First-principles data

compound; symmetry; method; band center of the strongest IR absorption [1/cm]; intensity of the strongest infrared line [km/mol]; ΣI_IR [km/mol]; frequency of the highest polar LO mode [1/cm]
Ba6PtRu2O12Cl2; P-3m1; r2SCAN and HSE06; 627; 5622; 13881; 775
Bi6O8S; R-3; r2SCAN; 331; 3573; 15177; 607
CaGe2VO7; C2; r2SCAN+U and HSE06; 692; 2040; 11394; 907
W2SrO6; C2/m; r2SCAN+U and HSE06; 382; 2067; 8484; 772
VNbO4; C2/m; r2SCAN+U and HSE06; 473; 2607; 8828; 964
InSr2SbO6; P2_1/c; r2SCAN; 625; 909; 7079; 726
CrOF; Cmcm; r2SCAN+U+rVV10 and HSE06; 526; 823; 1640; 753
SrS2; I4/mcm; r2SCAN; 160; 181; 517; 236
Re2La3O9; P-1; r2SCAN; 600; 1165; 14366; 719
W2InScO8; P-3m1; r2SCAN+U; 796; 6614; 11121; 1000
Ba2GeO4; P2_1/c; r2SCAN; 701; 547; 4071; 798
GaNd3O6; Cmc2_1; r2SCAN; 307; 1360; 7708; 658
Al2MgTe4; I-42m; r2SCAN+rVV10 and r2SCAN; 271; 1448; 2028; 372
Sc3GaO6; R-3; r2SCAN; 386; 2172; 9612; 726
SrCoN3; C2/m; r2SCAN and HSE06; 1815; 8345; 9283; 1953
CaGeO3; I41/a; r2SCAN; 647; 477; 3279; 819